DFT results

[DFT (PBEsol)] CaMg₅P₄ (space group P3̄m1, #164): average electron effective mass = 0.41 m₀
[DFT (PBEsol)] GaAlNSb (space group Cc, #9): average electron effective mass = 0.08 m₀
[DFT (r2SCAN)] MgBeSn₂P₂As₂ (space group P1, #1) (remark: doubtful): average electron effective mass = 0.24 m₀
[rVV10] MgGe₂I₆ (space group C2/m, #12): average electron effective mass = 0.40 m₀
[DFT (r2SCAN)] NaCdSb (space group P6₃/mmc, #194): average electron effective mass = 0.06 m₀
[MS0] MgCdZnS3 (space group Cm): average electron effective mass = 0.23 m₀
[DFT (PBEsol)] NaTaF₆ (space group P4₂/mcm, #132) (remark: doubtful): average electron effective mass = 6.36 m₀
[DFT (r2SCAN)] AlAsO₄ (space group Cmmm, #65): average electron effective mass = 0.33 m₀